DFT results

Cs3Bi2Br9 [P-3m1], Br vacancy, site 6i at 0.16 0.84 0.66; r²SCAN+rVV10 with HSE06 band edges; no. of unpaired e⁻ (charge +1): 0.00; no. of unpaired e⁻ (charge 0): 1; no. of unpaired e⁻ (charge -1): 0.00
trigonal O6SnSrTe [P312], aluminum substitutional on tin; r²SCAN with HSE06 band edges (remark: further charges may be stable); no. of unpaired e⁻ (charge 0): 1; no. of unpaired e⁻ (charge -1): 0.00
BaMgAsF [P4/nmm], As on F's site; r²SCAN with HSE06 band edges (remark: further charges may be stable); no. of unpaired e⁻ (charge +2): 0.00; no. of unpaired e⁻ (charge +1): 1; no. of unpaired e⁻ (charge 0): 0.00; no. of unpaired e⁻ (charge -2): 0.00
TiO2(B) [C2/m], interstitial Li; r²SCAN with HSE06 band edges (remark: further charges may be stable); no. of unpaired e⁻ (charge +1): 0.00; no. of unpaired e⁻ (charge 0): 1
zircon-type YAsO4 [I41/amd], N on O's site; r²SCAN with HSE06 band edges; no. of unpaired e⁻ (charge +1): 2; no. of unpaired e⁻ (charge 0): 1; no. of unpaired e⁻ (charge -1): 0.00
kyawthuite (BiSbO4) [C2/c], interstitial Bi; r²SCAN with HSE06 band edges (remark: further charges may be stable); no. of unpaired e⁻ (charge +5): 0.00; no. of unpaired e⁻ (charge +3): 0.00; no. of unpaired e⁻ (charge +2): 1; no. of unpaired e⁻ (charge +1): 0.00
monoclinic N2O3Ti3 [Cm], interstitial nitrogen; r²SCAN with HSE06 band edges; no. of unpaired e⁻ (charge +5): 0.00; no. of unpaired e⁻ (charge +1): 0.00; no. of unpaired e⁻ (charge 0): 1; no. of unpaired e⁻ (charge -1): 0.00
orthorhombic Na2O2Pd [Immm], interstitial sodium; r²SCAN with HSE06 band edges (remark: further charges may be stable); no. of unpaired e⁻ (charge +1): 0.00; no. of unpaired e⁻ (charge 0): 1
hexagonal O19Ta6Te2 [P6_3/m], interstitial tantalum; r²SCAN+rVV10 with HSE06 band edges (remark: further charges may be stable); no. of unpaired e⁻ (charge +5): 0.00; no. of unpaired e⁻ (charge +4): 1; no. of unpaired e⁻ (charge +2): 1; no. of unpaired e⁻ (charge -1): 0.00
BeAl2SiN4 [I-42m], Be vacancy; r²SCAN with HSE06 band edges; no. of unpaired e⁻ (charge -1): 1; no. of unpaired e⁻ (charge -2): 0.00
CdInAsS [R3m], Cd vacancy; r²SCAN+rVV10 with HSE06 band edges (remark: further charges may be stable); no. of unpaired e⁻ (charge -1): 1; no. of unpaired e⁻ (charge -2): 0.00
orthorhombic As2O6S [P2_12_12], tin substitutional on arsenic; r²SCAN+rVV10 with HSE06 band edges; no. of unpaired e⁻ (charge +1): 0.00; no. of unpaired e⁻ (charge 0): 1; no. of unpaired e⁻ (charge -1): 0.00